First-principles data

1. PtSiTi (space group Pnma, No. 62), +3% (001) biaxial strain: MACE-MPA-0 (machine-learned potential) volume 16 Å^3/atom
2. HfO6Pb2Zr (space group P4/mmm, No. 123): LDA (remark: doubtful) hole conductivity effective mass (directional harmonic mean) 0.444 m0